An O atom (bonded to 1 In and 3 Zn; 3.70 Å from the defect) at an O vacancy holding one H (charge -1; as H on metal; the missing O was bonded to 2 In and 1 Ga; nearest metals In at 1.9 Å, Ga at 1.9 Å, In at 2.1 Å, Zn at 3.9 Å and Zn at 3.9 Å) in a-InGaZnO4 (low density, 5.53 g/cc) was studied in r²SCAN (remark: such values missed their lab check; a learned potential made the glass; metals trap two of the electrons, and in HSE06 such forms are almost never as stable as charge +1), where its ¹⁷O quadrupolar coupling constant C_Q equals 2.19 MHz and its quadrupolar asymmetry equals 0.71.